DFT results

Q: What does r2SCAN meta-GGA give for the (001) surface of Y2Ru2Sn (Immm)?
A: The r2SCAN molecular adsorption energy of CH4 is -0.15 eV.

Task: estimate the r2SCAN meta-GGA result for cubic Sc2CoGa(110) surface (Fm-3m).
Answer: r2SCAN molecular adsorption energy of CH4 -0.25 eV

Q: What does r2SCAN meta-GGA give for hexagonal La3OsIr2In3(11-21) surface (P-62m)?
A: The r2SCAN molecular adsorption energy of CH4 is -0.15 eV.

Q: What does r2SCAN meta-GGA give for the (111) surface of Ni17B8 (Fm-3m)?
A: The r2SCAN molecular adsorption energy of CH4 is -0.45 eV.

Q: What does r2SCAN meta-GGA give for the (001) surface of ZrVGe (P4/nmm)?
A: The r2SCAN molecular adsorption energy of CH4 is -0.20 eV.

Q: What does r2SCAN meta-GGA give for orthorhombic SmCoGe2(010) surface (Cmcm)?
A: The r2SCAN molecular adsorption energy of CH4 is -0.15 eV.

Q: What does r2SCAN meta-GGA give for hexagonal Er3Ni13B2(0001) surface (P6/mmm)?
A: The r2SCAN molecular adsorption energy of CH4 is -0.11 eV.

Q: What does r2SCAN meta-GGA give for hexagonal La3AlTiS7(10-10) surface (P63)?
A: The r2SCAN molecular adsorption energy of CH4 is -0.27 eV.